- Li3BiCuO5 (space group P-1): r²SCAN net magnetic moment μ 0.00 μB/atom
- hexagonal Be2LiKAs2 (space group #194): r²SCAN volume per atom 18.9 Å³/atom